Pt6PbSb in P4/mmm by PBE → formation energy from the elements -0.1 eV per atom
BaPd2Bi2 in P4/mmm by revPBE (remark: doubtful: it includes the strain energy of another functional's geometry) → formation energy from the elements -0.5 eV per atom
TlInClBr in P4mm by PBE (remark: doubtful: it includes the strain energy of another functional's geometry) → formation energy from the elements -0.9 eV per atom
GaAl2P2As in Imm2 by PBE+D3(BJ) (remark: doubtful: it includes the strain energy of another functional's geometry) → formation energy from the elements -0.5 eV per atom
InAl3O6 in R-3 by r2SCAN+D3(BJ) (remark: doubtful: it includes the strain energy of another functional's geometry) → formation energy from the elements -2.8 eV per atom
CaPbHf2O6 in Amm2 by MACE-MPA-0 (machine-learned potential) → formation energy from the elements -3.1 eV per atom
In2GeSiO7 in Cm by PBEsol → formation energy from the elements -2.0 eV per atom
ZrVF6 in I4/mmm by PBE → formation energy from the elements -3.5 eV per atom
Cd5Se4Te in I-4m2 by LDA → formation energy from the elements -0.4 eV per atom
AgAuGa2O4 in P-6m2 by revPBE (remark: doubtful: it includes the strain energy of another functional's geometry) → formation energy from the elements -1.0 eV per atom
GeSi3O8 in R3m by PBE (remark: doubtful: it includes the strain energy of another functional's geometry) → formation energy from the elements -2.3 eV per atom
Sn3SiS8 in P-3m1 by PET-OMat-S (machine-learned potential) (remark: doubtful: it includes the strain energy of another functional's geometry) → formation energy from the elements -0.4 eV per atom
PbHgSeTe in R3m by PBEsol (remark: doubtful: it includes the strain energy of another functional's geometry) → formation energy from the elements -0.2 eV per atom
Mg2Cu4S3Se3 in P3m1 by PET-MAD-S 1.6 (machine-learned potential) → formation energy from the elements -0.6 eV per atom
In3Ga4P7 in R3m by LDA (remark: doubtful: it includes the strain energy of another functional's geometry) → formation energy from the elements -0.3 eV per atom
HfMoC in P3m1 by PET-OMAD-S (machine-learned potential) → formation energy from the elements -0.5 eV per atom
CrWB2 in Amm2 by PBE (remark: doubtful: it includes the strain energy of another functional's geometry) → formation energy from the elements -0.4 eV per atom
VRh2O6 in P42/mnm by PBE+U → formation energy from the elements -1.7 eV per atom
PtNiSi2 in P4mm by RPBE → formation energy from the elements -0.4 eV per atom
ScHF2 in P4/mmm by PBE → formation energy from the elements -2.7 eV per atom
Hf2Ru5N7 in C2/m by r2SCAN+SOC (remark: doubtful: it includes the strain energy of another functional's geometry) → formation energy from the elements -0.2 eV per atom
Ba4CaZr5O15 in Cmmm by PBE → formation energy from the elements -3.2 eV per atom
TiAlO3 in R3c by LDA → formation energy from the elements -3.2 eV per atom
PZT 50/50 in Pmm2 by PBE → formation energy from the elements -2.4 eV per atom